Computed values

Calculations on RbKCl₂ (space group Fm3̄m, cubic) with HSE06+BSE yield a binding energy of the first direct exciton of 0.814 eV, a spectral position of the lowest-energy bright exciton of 5.512 eV and a n at 589 nm including e–h interaction of 1.762.
With HSE06+BSE, we obtain for CsRb2MgBr5 (space group Immm) a binding energy of the first direct exciton of 0.676 eV and a n at 589 nm including e–h interaction of 1.825.
With HSE06+BSE, we obtain for Li₄OI₂ (space group I4/mmm, tetragonal) (constrained to the Li₄OBr₂ lattice) a binding energy of the first direct exciton of 0.428 eV, a spectral position of the lowest-energy bright exciton of 5.382 eV and a n at 589 nm including e–h interaction of 2.355.
Calculations on GeH3Cl (space group Cmc21) (at 6 GPa) with G0W0+BSE yield a binding energy of the first direct exciton of 0.605 eV, a spectral position of the lowest-energy bright exciton of 6.734 eV and a n at 589 nm including e–h interaction of 1.971.
Calculations on GeGa₂O₄ (space group Ama2, orthorhombic) (-1% equibiaxial strain in (010)) with HSE06+BSE yield a binding energy of the first direct exciton of 0.666 eV, a spectral position of the lowest-energy bright exciton of 4.042 eV and a n at 589 nm including e–h interaction of 2.098.
With HSE06+BSE, we obtain for Sr3V2O8 (space group R-3m) a binding energy of the first direct exciton of 1.926 eV, a spectral position of the lowest-energy bright exciton of 3.612 eV and a n at 589 nm including e–h interaction of 2.022.
With G0W0+BSE, we obtain for K₄SeSO₆ (space group P3m1, trigonal) a binding energy of the first direct exciton of 2.065 eV, a spectral position of the lowest-energy bright exciton of 6.082 eV and a n at 589 nm including e–h interaction of 1.621.
Calculations on K₂MgH₃F (space group Immm, orthorhombic) (at p = 6 GPa) with HSE06+BSE yield a binding energy of the first direct exciton of 0.781 eV, a spectral position of the lowest-energy bright exciton of 4.569 eV and a n at 589 nm including e–h interaction of 1.880.